First-principles data

| Formula | Symmetry | Case | Functional | Remark | Result |
|---|---|---|---|---|---|
| B6 Nb5 | Cmmm | -2.4% (100) biaxial strain, out-of-plane dimension fixed | r2SCAN | - | density of electronic states g(E) within roughly 0.4 eV on either side of the Fermi level 0.247 states/eV per atom; strain-induced change in total energy 28.45 meV/atom; average in-plane stress (σ_xx + σ_yy)/2 (tensile > 0) -18.58 GPa |
| O3 Sr2 Y1 | P-3m1 | P3m1-ordered, unlike-pair fraction 17% | SCAN+rVV10 | - | density of electronic states g(E) within roughly 0.4 eV on either side of the Fermi level 0.188 states/eV per atom |
| Ba7 Bi2 Fe1 O2 | I4/mmm | - | PBEsol | doubtful | density of electronic states g(E) within roughly 0.4 eV on either side of the Fermi level 0.762 states/eV per atom; spin polarization near E_F -46.81 % |
| Hf1 O4 W1 | P4/nbm | - | rMS-RPBEl | doubtful: a missing or small moment may come from starting with too little spin, or none | density of electronic states g(E) within roughly 0.4 eV on either side of the Fermi level 0.605 states/eV per atom |
| ordered W0.75Mo0.25Ge0.5Si1.5 | Pm | +3% strain along [010], no Poisson relaxation | rSCAN | - | density of electronic states g(E) within roughly 0.4 eV on either side of the Fermi level 0.133 states/eV per atom |
| ordered Hf2.5Zr0.5Se4 | P1 | -0.5% strain applied along the [001] axis | PBEsol | - | density of electronic states g(E) within roughly 0.4 eV on either side of the Fermi level 0.478 states/eV per atom; strain-induced change in total energy 0.154 meV/atom; σ (uniaxial, tension positive) -0.545 GPa |
| As7 Ga2 In2 Sc3 | I4mm | - | r2SCAN | - | density of electronic states g(E) within roughly 0.4 eV on either side of the Fermi level 0.335 states/eV per atom |
| Pd8SbP2 | C2/m | -0.75% biaxial strain in the (100) plane | HSE06 | - | density of electronic states g(E) within roughly 0.4 eV on either side of the Fermi level 0.283 states/eV per atom |
| Au7In2Ga2 | C2/m | -0.5% biaxial strain in the (001) plane | HSE06 | - | density of electronic states g(E) within roughly 0.4 eV on either side of the Fermi level 0.247 states/eV per atom; strain-induced change in total energy 0.416 meV/atom; average in-plane stress (σ_xx + σ_yy)/2 (tensile > 0) -0.554 GPa |
| Ge1 Pb6 Si5 | P3m1 | in the unit cell of Sn6GeSi5 | SOGGA | - | density of electronic states g(E) within roughly 0.4 eV on either side of the Fermi level 0.260 states/eV per atom |
| BaCu4Se3 | Cmcm | +1.5% biaxial strain in the (100) plane | PBEsol | - | density of electronic states g(E) within roughly 0.4 eV on either side of the Fermi level 0.104 states/eV per atom; strain-induced change in total energy 2.647 meV/atom; average in-plane stress (σ_xx + σ_yy)/2 (tensile > 0) 1.462 GPa |
| Fe1 Sn1 | C2/m | nonmagnetic calculation | PBEsol | - | density of electronic states g(E) within roughly 0.4 eV on either side of the Fermi level 1.509 states/eV per atom; ΔE relative to the FM-initialized calculation 216.4 meV per Fe atom |